compound  space group  theory  result
intermetallic Ca$_2$InAl  P4/mmm  r2SCAN  ħω_p 6.19 eV; rms band velocity at the Fermi level 9.70 ×10⁵ m/s; ρ$_{0λ}$ product 12.7 ×10⁻¹⁶ Ω m²; minimum unscreened plasma frequency 6.04 eV; largest principal plasma frequency 6.27 eV; product of resistivity and electron mean free path along the most favourable axis 12.7 ×10⁻¹⁶ Ω m²
DyWO$_4$Cl  C2/m  r2SCAN  c-axis hole effective mass 0.57 m_0
CaMn(SO$_4$)$_2$  P$\bar{3}$m1  r2SCAN+U  electron effective mass in the ab plane 2.0 m_0; electron m* (∥ c) 1.6 m_0
Fe$_3$Cr$_2$P$_6$TeO$_{24}$  R3  r2SCAN+U  distance between the nearest phosphorus and oxygen atoms 1.49 Å; distance between the nearest iron and oxygen atoms 1.91 Å; distance between the nearest chromium and oxygen atoms 1.97 Å; distance between the nearest tellurium and oxygen atoms 2.12 Å
intermetallic Y$_3$Zr$_7$Ir$_4$  C2/m  r2SCAN  real part of the dielectric function at 633 nm 1.5; ε$_2$ at 633 nm 19
yttrium palladium germanide (Y$_2$PdGe$_3$)  Fmmm  r2SCAN  real part of the dielectric function at 633 nm 5.2; ε$_2$ at 633 nm 23
InNb(PO$_4$)$_2$  C2/m  r2SCAN + spin-orbit coupling  spin splitting of the valence band 0.00 meV; valence-band spin-splitting constant 0.00 eV Å; spin splitting Δ$_{CB}$ 0.00 meV; coefficient α of the linear-in-k spin splitting in the conduction band 0.00 eV Å
Y4PdSeS2  P2/m  r2SCAN  distance between the nearest yttrium and sulfur atoms 2.77 Å; distance between the nearest yttrium and palladium atoms 2.82 Å; distance between the nearest yttrium and selenium atoms 2.88 Å
AgTaO$_2$(SeO$_3$)  Pbcm  r2SCAN + spin-orbit coupling  spin splitting of the valence band 0.00 meV; valence-band spin-splitting constant 0.00 eV Å; spin splitting Δ$_{CB}$ 0.00 meV; coefficient α of the linear-in-k spin splitting in the conduction band 0.00 eV Å
La2Ni4SbAs3  P-4m2  r2SCAN  real part of the dielectric function at 633 nm 3.4; ε$_2$ at 633 nm 15
calcium palladium antimonide (Ca$_6$PdSb$_2$)  P$\bar{6}$2m  r2SCAN+rVV10  distance between the nearest calcium and palladium atoms 3.03 Å; distance between the nearest calcium and antimony atoms 3.19 Å
CaCuP4O12  C2/c  r2SCAN  stiffness matrix element C$_{11}$ 89.6 GPa; stiffness matrix element C$_{12}$ 44.0 GPa; stiffness matrix element C$_{13}$ 39.9 GPa; stiffness matrix element C$_{22}$ 117 GPa; stiffness matrix element C$_{23}$ 24.0 GPa; stiffness matrix element C$_{33}$ 31.1 GPa
MgAl$_2$Si$_6$O$_{16}$  P1  r2SCAN  electron effective mass m$_n$* (density of states) 0.60 m_0; effective conduction band density of states (300 K) 1.2e+19 cm^-3; energy separation between the two lowest conduction bands 1.84 eV; effective mass of holes 7.9 m_0; density of states effective mass of holes 13 m_0; N$_V$ (300 K) 1.2e+21 cm^-3
yttrium rhodium carbide (Y$_3$RhC$_4$)  Immm  r2SCAN  ε″ (interband, 3 eV) 10; ε″ (interband, 5 eV) 7.7
calcium rhodium platinum silicide (CaRhPtSi$_2$)  I$\bar{4}$m2  r2SCAN  stiffness matrix element C$_{11}$ 215 GPa; stiffness matrix element C$_{12}$ 87.0 GPa; stiffness matrix element C$_{13}$ 97.4 GPa; stiffness matrix element C$_{33}$ 217 GPa; stiffness matrix element C$_{44}$ 80.9 GPa; stiffness matrix element C$_{66}$ 75.2 GPa
C$_{12}$H$_{11}$ClN$_4$O$_4$  P$\bar{1}$  r2SCAN+rVV10  distance between the nearest hydrogen and nitrogen atoms 1.02 Å; distance between the nearest hydrogen and oxygen atoms 1.05 Å; distance between the nearest carbon and hydrogen atoms 1.08 Å; distance between the nearest oxygen and nitrogen atoms 1.22 Å; distance between the nearest carbon and oxygen atoms 1.23 Å; distance between the nearest carbon and nitrogen atoms 1.31 Å
intermetallic V$_5$RhGa$_2$  P$\bar{4}$m2  r2SCAN  computed electronic band gap 0.00 eV
CeZnGeO  P4/nmm  r2SCAN  real part of the dielectric function at 633 nm -4.3; ε$_2$ at 633 nm 14
calcium yttrium platinum oxide (CaY$_2$PtO$_6$)  P2$_1$/c  r2SCAN  stiffness matrix element C$_{11}$ 243 GPa; stiffness matrix element C$_{12}$ 131 GPa; stiffness matrix element C$_{13}$ 99.6 GPa; stiffness matrix element C$_{22}$ 276 GPa; stiffness matrix element C$_{23}$ 114 GPa; stiffness matrix element C$_{33}$ 189 GPa
Rb$_5$H$_4$Cl  Immm  r2SCAN+rVV10  hole effective mass along a 1.2 m_0; m*$_h$,b 1.7 m_0; c-axis hole effective mass 8.4 m_0
CaSn(PO$_4$)$_2$  P$\bar{3}$  r2SCAN shifted to the HSE06 gap  energy at which direct absorption first reaches 1 per micrometre 6.09 eV; computed offset of the absorption onset above the band gap 0.33 eV; energy at which direct absorption first reaches 10 per micrometre 6.78 eV; optical absorption coefficient for vertical transitions at a wavelength of 589 nm 0.00 per μm; photovoltaic efficiency limit of a 0.5 μm film from direct optical transitions 0.0 %
strontium yttrium sulfide (SrYS$_2$)  P4/mmm  r2SCAN  Y 4d electron count per atom (filled states) 2.1; S 3p electron count per atom (filled states) 5.0; band center ε_3p − E$_F$ of occupied S states -4.84 eV
intermetallic Cs$_4$BeBi$_2$  R$\bar{3}$m  r2SCAN+rVV10  computed E$_g$^dir 1.18 eV; computed band-gap energy (incl. SOC) 0.76 eV
Bi$_3$SbTe$_6$  P2$_1$/m  HSE06  computed E$_g$^dir 1.00 eV; computed band-gap energy (incl. SOC) 0.51 eV; computed lowest direct energy gap with spin–orbit effects 0.51 eV
intermetallic Mg$_2$In$_2$Sn$_3$  Cmmm  r2SCAN  ΔH$_f$ 0.03 eV per atom
calcium iron germanide (CaFe$_2$Ge$_2$)  C2/m  r2SCAN  magnetic moment 0.00 Bohr magnetons per atom
intermetallic ZrPd$_9$Ga$_2$  P4/mmm  r2SCAN  Ga 4p electron count per atom (filled states) 1.9; band center ε_4p − E$_F$ of occupied Ga states -3.78 eV
Li$_2$(OH)At  Pnma  HSE06  computed electronic band gap 4.33 eV
intermetallic ScZr$_3$Ir$_4$  Pmmm  r2SCAN  distance between the nearest zirconium and iridium atoms 2.82 Å; distance between the nearest scandium and iridium atoms 2.84 Å
strontium magnesium nickel oxide (SrMg$_{14}$NiO$_{16}$)  Pmmm  r2SCAN  magnetic transition temperature from mean-field theory (MFT) 250 K; Θ$_{CW}$ -233 K; spin wave (SW) bandwidth W$_{SW}$ 69 meV; maximum magnon velocity 45 km s⁻¹
intermetallic YbNiCu$_4$  F$\bar{4}$3m  r2SCAN  Cu–Cu nearest-neighbor distance 2.42 Å; distance between the nearest nickel and copper atoms 2.86 Å; distance between the nearest ytterbium and copper atoms 2.86 Å
intermetallic MgIn$_2$  P2/m  r2SCAN  real part of the dielectric function at 633 nm -39; ε$_2$ at 633 nm 17